DFT results

MgZnS2 (Pmc21) by r²SCAN shifted to the HSE06 gap -> index of refraction along a at a wavelength of 589 nm 2.19, refractive index at 589 nm for light polarized along b 2.18, real part of the refractive index for E ∥ c at 589 nm 2.19
Rb2U3ZrO12 (#166) by r²SCAN shifted to the HSE06 gap -> ordinary refractive index at 589 nm 2.01, real part of the refractive index for E ∥ c at 589 nm 2.00
V5O4(BO3)2 (#18) by r²SCAN+U shifted to the HSE06 gap -> index of refraction along a at a wavelength of 589 nm 2.27, refractive index at 589 nm for light polarized along b 1.28, real part of the refractive index for E ∥ c at 589 nm 2.17
C11H13FO4 (#5) by r²SCAN+rVV10 shifted to the HSE06 gap -> refractive index n for 589 nm light polarised at 29° to the c axis 1.66, refractive index at 589 nm for light polarized along b 1.69, refractive index n at 17° from [100] (λ = 589 nm) 1.76
Cu(PF6)F (#74) by r²SCAN shifted to the HSE06 gap -> index of refraction along a at a wavelength of 589 nm 1.42, refractive index at 589 nm for light polarized along b 1.36, real part of the refractive index for E ∥ c at 589 nm 1.37
LaSbS3 (#62) by r²SCAN shifted to the HSE06 gap -> index of refraction along a at a wavelength of 589 nm 3.73, refractive index at 589 nm for light polarized along b 3.93, real part of the refractive index for E ∥ c at 589 nm 3.61
Ba3LuYS6 (#167) by r²SCAN+rVV10 shifted to the HSE06 gap -> ordinary refractive index at 589 nm 2.35, real part of the refractive index for E ∥ c at 589 nm 2.51
EuSbO2Br (#63) by r²SCAN shifted to the HSE06 gap -> index of refraction along a at a wavelength of 589 nm 2.28, refractive index at 589 nm for light polarized along b 2.20, real part of the refractive index for E ∥ c at 589 nm 2.24
C12H10CuN6S2 (#15) by r²SCAN+rVV10 shifted to the HSE06 gap -> refractive index n for 589 nm light polarised at 33° to the c axis 1.75, refractive index at 589 nm for light polarized along b 2.16, refractive index n at 32° from [100] (λ = 589 nm) 2.29
Li2ZrSe2S (#71) by r²SCAN shifted to the HSE06 gap -> index of refraction along a at a wavelength of 589 nm 3.88, refractive index at 589 nm for light polarized along b 3.33, real part of the refractive index for E ∥ c at 589 nm 3.11
C24H30N4NiO2 (#2) by r²SCAN+rVV10 shifted to the HSE06 gap -> refractive index at 589 nm for light polarized at 25° to b 1.73, refractive index n at 11° from [100] (λ = 589 nm) 1.78, refractive index n for 589 nm light polarised at 29° to the c axis 1.96
Rb3La2InS6 (C2/m) by r²SCAN+rVV10 shifted to the HSE06 gap -> refractive index at 589 nm normal to the ab plane 2.21, index of refraction along a at a wavelength of 589 nm 2.38, refractive index at 589 nm for light polarized along b 2.38